r²SCAN run on Bi2GaSbTe6 (Cm) (remark: doubtful: it includes the strain energy of another functional's geometry) finished: energy relative to the Pm ordering with 30% unlike pairs = -10.50 meV per atom